DFT results

We ran HISS on Ge substituting for S (site 1 of 2) in TaS2 (R-3m) (6.25% Ge) and found that its D(E) averaged from about 0.4 eV below to about 0.4 eV above E_F is 0.345 states/eV per atom. We ran r2SCAN on Sr2YTaO6 (I4/m) and found that its E_f is -3.5 eV/atom.